Crystal	Symmetry	System	Theory	Remark	Specific surface energy [J/m²]	experiment
FeB-type LaSi(001) surface	-	11.9 Å film	PBE+D3	-	1.36	-
In2GaN2As	Imm2	(010) surface, 5.6 Å film	LDA	doubtful: it includes the strain energy of another functional's geometry	1.12	-
PtNi$_2$(100) surface	Immm	6.7 Å film	MEAM (force field)	-	2.14	-
Pb$_3$GeSn$_2$(010) surface	Imm2	20.9 Å film	MACE-MPA-0 (machine-learned potential)	-	0.39	-
Zr$_2$Si(101) surface	I4/mcm	8.2 Å film	PET-OMat-S (machine-learned potential)	-	1.88	-
CdHgTe$_2$(11$\bar{2}$0) surface	P3m1	4.6 Å film	PET-MAD-S 1.6 (machine-learned potential)	-	0.19	-
pyrite-type IrO$_2$(110) surface	-	3.4 Å film	PBEsol	-	1.97	-
W$_2$MoSi$_4$Ge$_2$(001) surface	C2	20.1 Å film	PBE	-	1.44	-
NaCaLaI6	P312	(11-20) surface, 4.0 Å film	PBE	-	0.16	-
TaMo$_4$(010) surface	Fmmm	6.8 Å film	PW91	doubtful: it includes the strain energy of another functional's geometry	2.88	-
PtNiSi$_2$(110) surface	P4mm	9.2 Å film	r2SCAN	doubtful: the cells may differ in a second way, such as a distortion that only some of them made, so their differences needn't come from the stated change	0.76	-
YAlO$_3$(11$\bar{2}$0) surface	R$\bar{3}$c	5.3 Å film	PBE	-	1.12	-
ZrTiSi4	Amm2	(010) surface, 7.2 Å film	PBEsol	-	2.14	-
Si$_2$N$_2$O(010) surface	Cmc2$_1$	5.5 Å film	PW91	doubtful: it includes the strain energy of another functional's geometry	2.17	-
MgCdF4	Cmmm	(100) surface, 3.5 Å film	PET-MAD-S 1.6 (machine-learned potential)	-	0.89	-
NbSiC2	P63mc	(11-20) surface, 6.4 Å film	LDA	doubtful: it includes the strain energy of another functional's geometry	2.14	-
Ca$_2$CuO$_3$(001) surface	Immm	12.0 Å film	LDA+U	doubtful: it includes the strain energy of another functional's geometry	1.03	-
RuRhAl$_2$(110) surface	P4/mmm	4.2 Å film	PBEsol	-	2.56	-
B31 RhGe(001) surface	-	16.1 Å film	PBE	doubtful: it includes the strain energy of another functional's geometry	1.52	-
WMoN(110) surface	Imma	6.0 Å film	MACE-MPA-0 (machine-learned potential)	-	2.36	-
Al$_4$PBi$_2$Sb(11$\bar{2}$0) surface	P3m1	8.7 Å film	PET-OMAD-S (machine-learned potential)	-	0.40	-
Zn$_2$SSe(11$\bar{2}$0) surface	R3m	5.8 Å film	TPSS	doubtful: it includes the strain energy of another functional's geometry	0.36	-
MgO(110) surface	-	15.0 Å film	PBE	-	2.16	MgO (Fm-3m): mean surface energy = 1 J/m² (298 K, in vacuum or inert gas)
norsethite BaMgC$_2$O$_6$(11$\bar{2}$0) surface	R$\bar{3}$m	10.1 Å film	PBEsol	-	0.82	-
α-cristobalite SiO2	P41212	(100) surface, 7.6 Å film	non-SCC DFTB (tight binding)	-	0.56	SiO2 (phase not stated): mean surface energy = 0.287 J/m²
Al$_2$AsBi(11$\bar{2}$0) surface	P3m1	6.4 Å film	PBE	doubtful: it includes the strain energy of another functional's geometry	0.41	-
Li$_2$AuP(0001) surface	P6$_3$/mmc	15.6 Å film	PBE	-	0.40	-
Cd3ZnS2Se2	Cm	(010) surface, 6.2 Å film	LDA	doubtful: it includes the strain energy of another functional's geometry	0.54	-
NbCrN(100) surface	P4/nmm	7.5 Å film	LDA	doubtful: it includes the strain energy of another functional's geometry	3.57	-
CoFe(11$\bar{2}$0) surface	P$\bar{6}$m2	8.6 Å film	PBE	doubtful	3.34	-
FeTeS(100) surface	Pmn2$_1$	5.4 Å film	optB86b-vdW	doubtful: it includes the strain energy of another functional's geometry	1.31	-
GaAl(100) surface	C2/m	9.5 Å film	LDA	doubtful: it includes the strain energy of another functional's geometry	0.79	-